Simulation summary

1. F⁻ production by DEA to gas-phase C2F3Cl with CF2CCl as the neutral fragment, parent molecule: chlorotrifluoroethylene: B2GP-PLYP-D3(BJ)//ωB97X-D3(BJ) (remark: not checked against measurements) 0 K thermochemical threshold energy 1.63 eV
2. the gas-phase dissociative ionization e⁻ + guan → (CH3)2NCNCH(CH3)2⁺ + NiPr + 2 e⁻, parent molecule: the neutral radical of the N,N'-diisopropyl-2-dimethylamidoguanidinato ligand: PBE0-D3(BJ)//ωB97X-D3(BJ) (remark: not checked against measurements) 0 K thermochemical threshold energy 8.66 eV